DFT results

Task: estimate the r2SCAN+rVV10 result for Co3CrO4(OH)4 in P2_12_12_1.
Answer: largest atomic magnetic moment 2.34 μ_B, saturation magnetization 0.00 T and E(lowest non-FM order) − E(FM) -5 meV per magnetic atom

Task: estimate the DFT-r2SCAN result for Lu2C in R-3m.
Answer: largest atomic magnetic moment 0.01 μ_B, saturation magnetization 0.03 T, magnitude of the spin polarization at the Fermi level 33 % and E(lowest non-FM order) − E(FM) 4 meV per magnetic atom

Task: estimate the DFT-r2SCAN result for MnRhPtZn in P4mm (remark: the magnetic order is undecided).
Answer: largest atomic magnetic moment 3.95 μ_B, saturation magnetization 0.00 T, magnitude of the spin polarization at the Fermi level 0.0 % and E(lowest non-FM order) − E(FM) -4 meV per magnetic atom

Q: What does r2SCAN+U+rVV10 give for KMnBr3 in Pnma?
A: The largest atomic magnetic moment is 4.51 μ_B, the saturation magnetization is 0.00 T and the E(lowest non-FM order) − E(FM) is -1 meV per magnetic atom.

Q: What does DFT-r2SCAN give for Fe3O2(SO4)2 in P-1?
A: The largest atomic magnetic moment is 3.80 μ_B, the saturation magnetization is 0.27 T, the magnitude of the spin polarization at the Fermi level is 100 % and the E(lowest non-FM order) − E(FM) is -149.4 meV per magnetic atom.

Task: estimate the DFT-r2SCAN result for NaRhSb in P4/nmm.
Answer: largest atomic magnetic moment 0.26 μ_B, saturation magnetization 0.00 T, magnitude of the spin polarization at the Fermi level 0.0 % and E(lowest non-FM order) − E(FM) -1 meV per magnetic atom

Q: What does DFT-r2SCAN give for LiWN2 in P6_3/mmc?
A: The largest atomic magnetic moment is 0.16 μ_B, the saturation magnetization is 0.15 T, the magnitude of the spin polarization at the Fermi level is 51 % and the E(lowest non-FM order) − E(FM) is 8 meV per magnetic atom.

Task: estimate the r2SCAN+rVV10 result for Na2MnTeO6 in P-31c.
Answer: largest atomic magnetic moment 2.48 μ_B, saturation magnetization 0.00 T and E(lowest non-FM order) − E(FM) -3 meV per magnetic atom

Q: What does DFT-r2SCAN give for Ac4Cu3IrO12 in C2/m?
A: The largest atomic magnetic moment is 0.69 μ_B, the saturation magnetization is 0.00 T and the magnitude of the spin polarization at the Fermi level is 0.0 %.

Task: estimate the r2SCAN+U+rVV10 result for Rb2InCrCl6 in Fm-3m.
Answer: largest atomic magnetic moment 2.96 μ_B, saturation magnetization 0.00 T and E(lowest non-FM order) − E(FM) -40 meV per magnetic atom

Q: What does DFT-r2SCAN give for TiTaO4 in Cmmm?
A: The largest atomic magnetic moment is 0.48 μ_B, the saturation magnetization is 0.15 T, the magnitude of the spin polarization at the Fermi level is 73 % and the E(lowest non-FM order) − E(FM) is 22 meV per magnetic atom.

Q: What does r2SCAN+U give for Co2TaWO8 in P2?
A: The largest atomic magnetic moment is 3.01 μ_B, the saturation magnetization is 0.00 T and the E(lowest non-FM order) − E(FM) is -13 meV per magnetic atom.